First-principles data

compound, symmetry, case, functional, volume [Å³/atom]
Fe6In2N, P4/mmm, -, PET-OMat-S (machine-learned potential), 12.7
beryllium cadmium telluride BeCd5Te6, P3m1, -1.2% biaxial strain in the (11-20) plane, GGA-PBEsol, 31.5